DFT results

Formula  Symmetry  System  Functional  Remark  Result
Nb2VS4  No. 11  -  DFT-r2SCAN  -  volume 19.1 Å³/atom
Sr3LuHfO5N  No. 9  -  DFT-r2SCAN  -  magnetic moment 0.00 μB/atom
PbMgSe2  No. 166  -  r²SCAN+rVV10  -  shear modulus 33 GPa; Young's modulus 84 GPa
TaW2Pt  No. 129  -  DFT-r2SCAN  -  shear modulus 124 GPa; Young's modulus 325 GPa
ThRu2Ge2  No. 139  -  DFT-r2SCAN  -  bulk modulus 164 GPa
TiMoAl2Si2  No. 38  -  DFT-r2SCAN  -  volume 14.6 Å³/atom
(101)-oriented WSi surface  No. 62  -  DFT-r2SCAN  -  work function 5.03 eV
Cs2CuSbSe4  No. 70  -  DFT-HSE06  -  magnetic moment 0.00 μB/atom
Li4Ca3Si2N6  C2/c  -  r²SCAN+rVV10  -  magnetic moment 0.00 μB/atom
(102)-oriented SrCu2Si2 surface  No. 139  -  DFT-PBEsol  -  surface energy 1.16 J/m2
Ag3CdGa2Te6  No. 6  -  DFT-r2SCAN  -  magnetic moment 0.00 μB/atom
Ca2OSe  Pmmm  -  the study of doping limits (r²SCAN, against HSE06's band edges)  -  p-type doping limit above the valence-band top -0.60 eV; n-type doping limit below the conduction-band bottom -0.89 eV
Sr9Bi2Te6  C2/m  neutral Te vacancy, Te-rich  r²SCAN+rVV10  -  formation energy 4.56 eV
La3PaO7  No. 63  -  r²SCAN+rVV10  -  bulk modulus 140 GPa
VFe3B4  No. 59  -  DFT-r2SCAN  -  largest atomic moment 2.03 μB; magnetisation 0.00 T; size of the spin polarisation at Fermi level 0.00 %; lead of parallel spins over the best other order -5 meV per magnetic atom
CoPtP  No. 129  -  DFT-r2SCAN  -  calculated band gap 0.00 eV
Ba3AuI5  P-6m2  -  r²SCAN+rVV10  -  volume 39.4 Å³/atom
NiIn  No. 12  -  DFT-r2SCAN  -  density 8.77 g/cm³; energy above competing phases 63 meV/atom; cohesive energy 3.68 eV/atom; states at Fermi level 0.42 per eV per atom
MnThGeO6  No. 149  -  DFT-r2SCAN  -  density 7.09 g/cm³; cohesive energy 6.02 eV/atom
Ru3BeO  No. 156  -  DFT-r2SCAN  -  magnetic moment 0.00 μB/atom
(0001)-oriented Ti6NbV7S26 surface  No. 147  -  the study of adsorption in HSE06+D4 (starting from r²SCAN's structures)  on one of two sides that nearly tie  adsorption energy of H by HSE06+D4 -0.78 eV
La2Mn2Ni15  No. 166  -  DFT-r2SCAN  -  bulk modulus 148 GPa
Lu6V36C35  No. 12  H_i defect  DFT-r2SCAN  -  binding energy of one added H atom 1.12 eV; volume that one added H atom takes up 0.8 Å³; change of the cell's net moment with one H atom added 0.00 μB
MnGa2O4  P4122  -  r²SCAN+U  -  bulk modulus 195 GPa